DFT results

Co substituting for Mo at the (114)[1-10] symmetric tilt grain boundary in C11b MoSi2, one solute atom per 0.81 nm² / RPBE (remark: not checked against measurements) / solute binding energy at the most stable site relative to a substitutional site in bulk MoSi2, negative if bound: -1.68 eV
Mg substituting for Mo at the coincidence interface of tetragonal MoSi2(110) with Ti-terminated TiN(111), one solute atom per 0.71 nm², matched at 4:9 surface cells, rotated by 0.1°, TiN strained by 0.9% and 0.6% / r2SCAN (remark: not checked against measurements; an idealized interface, with no sites tried inside the TiN) / solute binding energy at the most stable site relative to a substitutional site in bulk MoSi2, negative if bound: -1.36 eV